DFT (r2SCAN) run on Ti5As3(010) slab (space group Pnma) finished: electron work function = 4.13 eV
DFT (r2SCAN) run on AlZr5Sb3(21-30) slab (space group P63/mcm) finished: electron work function = 3.82 eV
DFT (r2SCAN) run on Hf3Co2Si3 (space group Cmcm), (130) surface finished: electron work function = 4.26 eV
DFT (r2SCAN) run on Ti4N3(31-1) slab (space group C2/m) finished: electron work function = 3.06 eV
DFT-PBEsol run on GaCu2Sr(0001) slab (space group R-3m) finished: electron work function = 2.36 eV
DFT (r2SCAN) run on Zr4GaN3(10-12) slab (space group P63/mmc) finished: electron work function = 3.05 eV
DFT (r2SCAN) run on Ti3Ru (space group Immm), (013) surface finished: electron work function = 3.56 eV
DFT (r2SCAN) run on CuMg2(012) slab (space group Fddd) finished: electron work function = 3.77 eV
DFT (r2SCAN) run on Ni3Co2(107) slab (space group I4/mmm) finished: electron work function = 4.77 eV
DFT (r2SCAN) run on Zr3MgN(011) slab (space group Cmcm) finished: electron work function = 3.63 eV
DFT-PBEsol run on L12 Ni3Ge(211) slab (space group Pm-3m), treated as non-magnetic finished: electron work function = 4.77 eV
DFT (r2SCAN) run on RuCaO4(010) slab (space group Cmcm) finished: electron work function = 6.42 eV